Calculated properties

Formula & Symmetry & Method & Theoretical smallest valence-to-conduction band gap at the same k-point [eV] \\
\hline
Ti$_3$SiO$_8$ & C2/m & GW (G₀W₀@PBE) & 2.893 \\